Computed values

## Si0.7C0.13N0.05H0.12 glass (2.350 g/cm3)
r2SCAN+rVV10 results
remark: a learned potential made the glass
Young's modulus (Y): 126.804 GPa
average bond distance: 2.180 angstrom
per-atom formation energy: 0.130 eV/atom
pressure (−Tr(σ)/3): -1.116 GPa